DFT results

r2SCAN+rVV10 shifted to the HSE06 gap predicts that monoclinic Ra2CdO2Cl2 (C2/m, no. 12) has a long-wavelength refractive index of 1.85, an electronic contribution to the dielectric constant of 3.41, an index of refraction at 589 nm of 1.88, a birefringence in the long-wavelength limit of 0.020, a birefringence (λ = 589 nm) of 0.021 and an Abbe number of 37.

r2SCAN predicts that the 121Sb Mössbauer spectrum of tetragonal Al2SbO6 (P42/mnm, no. 136) has an isomer shift (IS) at the Sb site relative to InSb of 8.47 mm/s, a quadrupole coupling eQV_zz at the Sb site of -1.86 mm/s, a main component V_zz of the EFG tensor at Sb of 4.25 ×10²¹ V/m² and a Sb quadrupolar asymmetry parameter η_Q of 0.45.

r2SCAN gives tetragonal Rb3NiO2 (P41212, no. 92) a m*_DOS (electrons) of 4.1 mₑ, a 300 K effective density of conduction-band states N_C of 2.1e+20 per cm³, an energy offset of the next same-spin conduction band of 0.00 eV, a ΔE from CBM to opposite-spin CBM of 0.38 eV, an effective hole mass of 24 mₑ and a m_h* (DOS) of 8.9 mₑ.

r2SCAN+U gives monoclinic AlWO4 (C2/m, no. 12) a 3p orbital population per Al atom (occupied states) of 0.6, an occupied Al 3p band centre relative to the VBM of -5.25 eV, a 5d orbital population per W atom (occupied states) of 3.3, an occupied W 5d band centre relative to the VBM of -4.23 eV, a 2p orbital population per O atom (occupied states) of 5.0 and an occupied O 2p band centre relative to the VBM of -3.82 eV.

r2SCAN+rVV10 predicts that Cs2Ag2ZrS4 (P42/mcm) has an effective mass of holes in the a–b plane of 0.61 mₑ and a m_h* (∥ c) of 3.3 mₑ.

r2SCAN gives Ba3GaSn2O9 (P-3m1) a magnetic moment per atom of 0.07 μB per atom.

r2SCAN gives orthorhombic TlSrVO4 (P212121, no. 19) a mean Bader charge on thallium atoms of 0.75 e, a mean Bader charge on strontium atoms of 1.67 e, a mean Bader charge on vanadium atoms of 2.22 e and a mean Bader charge on oxygen atoms of -1.16 e.

r2SCAN+U predicts that CaCdFeF6 (P42nm) has a minimum iron–fluorine bond distance d_min of 2.03 Å, a minimum cadmium–fluorine bond distance d_min of 2.19 Å and a minimum calcium–fluorine bond distance d_min of 2.22 Å.